Calculated properties

[GGA-PBEsol] amorphous SiO2 with 4.1 OH per nm², band of the Si-O stretch of OH bonded to Si (mixed with the motion of the slab's own bonds; the lower in wavenumber of 2 such; 4 modes per cell) at the reacting site before the step O-H* + SiMe3(OEt) → O-SiMe2(OEt)* + CH4, 1.5 nm² cell (remark: not checked against measurements; one small patch, and a learned potential made the glass): infrared intensity (per cell, field normal to the surface) = 230 km/mol